Simulation summary

Within strained cells' stresses (r2SCAN), tetragonal ordered ZnTe0.8S0.2 in I-4 (temperature: 900, bands: hse06, carriers: electrons, doping: 19) is found to have a longitudinal modulus used as AMSET input of 90 GPa.

Within strained cells' stresses (r2SCAN), cubic Ag3TaS4 in P-43m is found to have a longitudinal modulus used as AMSET input of 38 GPa.

Within strained cells' stresses (r2SCAN+rVV10), half-Heusler LiZnAs in F-43m is found to have a longitudinal modulus used as AMSET input of 127 GPa.

orthorhombic ScInS3 in Fddd (temperature: 600, bands: hse06, carriers: holes, doping: 19) was studied in strained cells' stresses (r2SCAN+rVV10), where its longitudinal modulus used as AMSET input equals 101 GPa.

trigonal MgHgSeS in P3m1 was studied in strained cells' stresses (r2SCAN+rVV10), where its longitudinal modulus used as AMSET input equals 76 GPa.

tetragonal Mg2HgCdSe4 in I-42m was studied in strained cells' stresses (r2SCAN+rVV10), where its longitudinal modulus used as AMSET input equals 73 GPa.

half-Heusler TaFeSb was studied in strained cells' stresses (r2SCAN), where its longitudinal modulus used as AMSET input equals 322 GPa.

Within strained cells' stresses (r2SCAN+U), orthorhombic Sc2TiO5 in Cmc2_1 is found to have a longitudinal modulus used as AMSET input of 269 GPa.